Simulation summary

At the PBEsol level, Sr2Ag4TeS3 in Amm2 (remark: doubtful: it relaxed to a cell whose proportions differ from the given one's by over 8%) shows an enthalpy of formation of -0.77 eV/atom.
At the N12 level, Zn4Ga5Al2 in C2/m (remark: doubtful: it includes the strain energy of another functional's geometry) shows an enthalpy of formation of 0.02 eV/atom.
According to PBEsol, In4PAs3 in R-3m has an enthalpy of formation of -0.05 eV/atom.
According to SevenNet-0 (machine-learned potential), MgLaCu2 in P63/mmc (remark: doubtful: it relaxed to a cell whose proportions differ from the given one's by over 8%) has an enthalpy of formation of -0.20 eV/atom.
At the MACE-MPA-0 (machine-learned potential) level, Mn3FeCo4 in Pmm2 shows an enthalpy of formation of 0.03 eV/atom.
According to r2SCAN, Au3In4Sb2 in Immm has an enthalpy of formation of -0.17 eV/atom.
At the r2SCAN level, Ca2AgInSe4 in I-42m shows an enthalpy of formation of -1.25 eV/atom.
According to LDA, Cu6Zn in R-3 (remark: doubtful: it includes the strain energy of another functional's geometry) has an enthalpy of formation of -0.05 eV/atom.
At the PET-OMat-S (machine-learned potential) level, ordered Hf1.5Ti1.5MoN4 in P2/m shows an enthalpy of formation of -1.38 eV/atom.
At the r2SCAN level, Hf6Zr2C4N in C2/m shows an enthalpy of formation of -1.05 eV/atom.
At the WC level, Pd2AuCu2 in C2/m (remark: doubtful: it includes the strain energy of another functional's geometry) shows an enthalpy of formation of -0.08 eV/atom.
According to PET-OMAD-S (machine-learned potential), Ba3Li2ZnCd3Ga6 in C2 has an enthalpy of formation of -0.31 eV/atom.
According to LDA, NiSe in P-3m1 (remark: doubtful: it includes the strain energy of another functional's geometry) has an enthalpy of formation of -0.25 eV/atom. As measured, NiSe (phase not stated) has a formation enthalpy of -14.1 kcal/mol (298 K).
At the HSE06 level, Zr3Ti3Ir2 in R32 (remark: doubtful: it includes the strain energy of another functional's geometry) shows an enthalpy of formation of -0.50 eV/atom.
At the HSE06 level, Ta2NiGe in P21/m (remark: doubtful: it includes the strain energy of another functional's geometry) shows an enthalpy of formation of -0.37 eV/atom.
According to BEEF-vdW, AgCu5 in P4/mmm (remark: doubtful: it includes the strain energy of another functional's geometry) has an enthalpy of formation of 0.08 eV/atom.